r2SCAN+rVV10 predicts that a Br atom (in BrSi; bonded to Si) of reacted SiBr4 (split into BrSi (on Co) and 3 × Br (on Co)) on clean (0001) surface of cobalt (coverage 1.19 per nm²) (remark: other products may be lower) has a bond length Br-Si of 2.20 Å and a height above the adsorbate-free surface's top heavy atom of 3.9 Å. r2SCAN+rVV10 predicts that a Br atom (bonded to Si, and to 2 Hf of the surface) of intact adsorbed SiBr4 on surface-hydroxylated m-HfO2(-111) (2.3 OH_t and 2.3 OH_br per nm²) (coverage 0.76 per nm²) (remark: partly dissociated, with a bond stretched by over 18%; at best metastable, as a reacted form is lower) has a bond length Br-Si of 2.62 Å, a shortest bond length Br-Hf (to the surface) of 2.81 Å, a longest bond length Br-Hf (to the surface) of 3.34 Å and a height above the adsorbate-free surface's top heavy atom of 0.5 Å. r2SCAN+rVV10 predicts that a Br atom (in BrSi; bonded to Si) of reacted SiBr4 (split into BrSi (on Mo) and 3 × Br (on Mo)) on bare Mo(110) (coverage 0.89 per nm²) (remark: other products may be lower) has a bond length Br-Si of 2.23 Å and a height above the adsorbate-free surface's top heavy atom of 4.0 Å.